Calculated properties

Compound; Symmetry; System; Functional; Remark; Calculated Eg [eV]
Sc2Pd2Ag; P4/mbm; (100) surface, 14.7 Å film; HSE06 hybrid DFT; -; 0.0
Ba2SrReO6; C2/m; (0 1 0) slab, 6.0 Å thin film; HSE06 hybrid DFT; -; 0.0
Cd3Hg2SeTe4; R3m; (11-20) slab, 4.5 Å thin film; r2SCAN+D3(BJ)-ATM; -; 2.0
MnFe7; Cmmm; (1 0 0) slab, 4.2 Å thin film; GGA-PBEsol; doubtful; 0.0
Li2IrBr6; P-31m; -; HSE06+D3(BJ); doubtful; 0.3
BaHfSe3; Cmcm; (001) surface, 7.8 Å film; HISS; -; 2.2
Fe2PtPdSiGe; P4mm; -; GGA-PBEsol; -; 0.0
WRh8; -; (110) thin film, slab thickness ca. 11 Å, Miller indices {100} in the underlying cubic lattice, Co substitution at the outermost Rh positions; r2SCAN meta-GGA; -; 0.0
Sr2AuAl; R3m; -; r2SCAN meta-GGA; -; 0.0
In4GeS3; Pmmn; (1 0 0) slab, 8.3 Å thin film; HSE06 hybrid DFT; -; 0.0
Zr6MoRh; I4/mmm; (1 0 0) slab, 11.6 Å thin film; HISS; -; 0.0
RbTeF6; -; (11-20) thin film, ~8 Å thick, indexed on the ordered crystal's axes; r2SCAN meta-GGA; -; 0.0